First-principles data

A Zn atom (with a share of the trapped electrons; neighbours O at 1.91, 1.95 and 2.02 Å; nearest metal In at 2.60 Å; 2.06 Å from the defect) at an O vacancy holding one H (charge -1; as H on metal; the missing O was bonded to 2 Ga and 1 Zn; nearest metals In at 1.8 Å, Zn at 2.1 Å, Ga at 2.7 Å, In at 3.0 Å and Ga at 3.1 Å) in non-crystalline In–Ga–Zn oxide with [In]:[Ga]:[Zn] = 1:1:2 was studied in r2SCAN ΔSCF (remark: not checked against measurements; a learned potential made the glass; it may ionize in a larger cell; metals trap two of the electrons, and in HSE06 such forms are almost never as stable as charge +1; without the cell's charged background, about 0.2 eV higher per unit of positive charge), where its Zn 2p binding energy relative to the average for zinc in the defect-free film equals -0.37 eV. A surface O atom (bonded to 2 H and 3 Mg; donating an H bond to Cl, donating an H bond to O; 0.2 Å above the adsorbate-free surface's top heavy atom) beside intact adsorbed TiCl4 on hydroxylated MgO(111) (13.1 bridging OH/nm²) (θ = 1.09 nm⁻²) was studied in PBEsol ΔSCF on r2SCAN+rVV10 geometries (remark: its lab check passed, but had no case like this; a bond of the surface opens), where its O 1s core ionization energy (relative to the vacuum level of the surface with no adsorbate, calibrated using one experimental peak) equals 536.16 eV and its O 1s chemical shift referenced to the substrate's own O 1s line equals 3.79 eV. Within ωB97X-D3(BJ), the initial adduct of HfI4 with SiF(OH)(OSiH3)2 in their gas-phase reaction to form Hf(OSiF(OSiH3)2)I3 and HI (singlet; second reactant: a molecular model of a silanol beside a fluoride; surface modeled: silica) is found to have an entropy with respect to the infinitely separated reactants (298 K, 1 bar) of -198.6 J/(mol K) and a Hirshfeld charge of the first reactant fragment of -0.05 e. Within harmonic transition-state theory on rev-vdW-DF2, loss of one H atom from adsorbed (CH3)3CNH2 to the surface, forming (CH3)3CNH* and H*, on Si-terminated Mo3Si(110) (remark: this method missed its lab check on barriers) is found to have a log10(kf/s⁻¹) at 200 °C of 2.3, a log10(kf/s⁻¹) at 300 °C of 4.3, a log10(kf/s⁻¹) at 400 °C of 5.7, a log10 of the site-normalized backward rate constant in s⁻¹ at unit coverages, 300 °C of 4.0 and a base-10 logarithm of the reactive sticking coefficient at 300 °C of -3.2. Within ωB97M-V//ωB97X-D3(BJ), gaseous AsCl2(SMe) (name: dichloro(methanethiolato)arsine) is found to have a sulfur 3p content of the orbital vacated by vertical electron removal of 84 %, a chlorine 3p content of the orbital vacated by vertical electron removal of 7 %, a hydrogen 1s content of the orbital vacated by vertical electron removal of 5 % and an RMS radius of the orbital vacated by vertical ionization of 1.6 Å. A Ga atom (with a share of the trapped electrons; neighbours O at 1.85, 1.87 and 1.97 Å; nearest metal Ga at 2.97 Å; 1.62 Å from the defect) at an O vacancy (charge 0; the missing O was bonded to 2 In and 1 Ga; nearest metals Ga at 1.6 Å, In at 2.0 Å, In at 2.2 Å, Ga at 3.0 Å and In at 3.5 Å) in a-In-Ga-O (cation ratio In:Ga = 3:1) was studied in DFT (r2SCAN) (remark: such values missed their lab check; a learned potential made the glass), where its ⁷¹Ga quadrupole coupling C_Q (eQV_zz/h) equals 15.2 MHz and its quadrupolar asymmetry equals 0.50. aqueous [Co(C3H2O4)(H2O)4] (octahedral, quartet, ligand bound by 2 carboxyl O; ligand, in any protonation state: malonate) was studied in ωB97M-V/SMD//B3LYP-D4 with no outer waters, where its highest occupied orbital eigenvalue εH equals -9.515 eV, its energy of the lowest unoccupied molecular orbital (which may be diffuse) equals 0.528 eV, its implicit solvation energy equals -331.6 kJ mol⁻¹ and its molecular dipole moment equals 25.00 D. CO(ads) on bare cubic-phase TaN(100), distorted (coverage 0.65 per nm², reacted: CNO (with N from the surface, on Ta)) was studied in rev-vdW-DF2 (remark: the same calculation in r2SCAN+rVV10 missed its lab check; the thin slab distorts; the surface is metastable, as it has a lower form; other products may be lower), where its reactive adsorption energy relative to the gas-phase molecule (negative = exothermic) equals -2.64 eV.